DFT results

crystal & space group & case & method & result \\
\hline
tetragonal GaBP$_{2}$ & P$\bar{4}$m2 & (110)-plane biaxial strain: -1.2% & PBE0 & calculated smallest direct gap 1.978 eV \\
MnCo5P & P4/mmm & - & HSE & net moment 1.73 μB/atom \\
tetragonal TiPtNi$_{2}$ & P4/mmm & - & DFT-LDA & volume 12.2 Å³/atom \\
tetragonal Mg$_{2}$ZrPt$_{3}$ & P4/mmm & - & r2SCAN+SOC & volume 16.4 Å³/atom \\